[DD-r2SCAN] monoclinic hafnium(IV) oxide, N–vacancy defect pair (N_O–Vac_O), most stable configuration of each charge state (remark: its two charges lie on unlike sites or axes; not checked against measurements): transition level above valence band (0/-1) = 4.99 eV, pressure coefficient of the transition level's height above the valence band (0/-1) = 8 meV/GPa, pressure coefficient of the transition level's depth below the conduction band (0/-1) = 0 meV/GPa
[DFT (r2SCAN)] 4H-carborundum, Mg–vacancy defect pair (Mg_Si–Vac_C), hexagonal C site plus cubic (k) Si site, M(q = 0) = 0 μ_B, M(q = -1) = 1 μ_B (remark: this method missed its lab check): transition level above valence band (0/-1) = 1.83 eV, transition level below conduction band (0/-1) = 0.77 eV